{"compound": "NH adsorbed on clean cubic TaN(100) (distorted)", "system": "associative (non-dissociative) adsorption at 0.65 nm⁻²", "method": "RPBE", "remark": "the thin slab distorts; the surface is metastable, as it has a lower form", "shortest N_ads–Ta_surf bond distance [Å]": 1.78}